Computed values

Compound; Case; Theory; Remark; A_iso(¹⁷⁷Hf) [MHz]; Axial part (A∥ − A_iso)/2 of the ¹⁷⁷Hf hyperfine tensor [MHz]
monoclinic HfO2; scandium atom occupying a hafnium lattice site complexed with a sulfur atom occupying an oxygen lattice site (Sc_{Hf}–S_{O}), charge 0, spin 1/2, on the O site with 3 Hf at a mean 2.08 Å, about C1 symmetry, nucleus: Hf with 6 O at 2.07 to 2.19 Å and 1 S at 2.44 Å, 2.44 Å from the atom with the most spin; r2SCAN on HSE06 geometries; "this charge is never the stable one; the isotropic part lacks core polarization"; -17.7; -0.83